Zn$_3$Sc$_6$Cd$_2$Mg [Cmmm] by GGA-PBEsol → formation energy from the elements -0.31 eV atom⁻¹
AlCuAg [P$\bar{3}$m1] by WC → density of states N(E) averaged over approximately E$_F$ ± 0.2 eV 0.227 states/eV per atom
In4GaAsSb4 [R3m], at 4.5 GPa by r2SCAN meta-GGA → relative change in volume ΔV/V$_0$ -7.636 %
SnPbGe4 [Imm2], +4.5% shear strain between [010] and [100] by r2SCAN meta-GGA → softest optical mode frequency at q = 0 (negative if unstable) 34.85 cm^-1